crystal & method & longest titanium-nitrogen bond length in the adsorbate [Å] & longest carbon-nitrogen bond length in the adsorbate [Å] & longest titanium-chlorine bond length in the adsorbate [Å] \\
\hline
Ti(CH3NCH2)(N(CH3)2)Cl2 adsorbed on Si/Ti-terminated C54-TiSi2(131) (axes a < b < c) & rev-vdW-DF2 & 2.21 & 1.48 & 2.45 \\